Computed values

1. Ag3Mg2RuO6 [C2/m]: r2SCAN abs(CQ) for Ru 33.7 MHz, highest Ru NQR frequency 9.44 MHz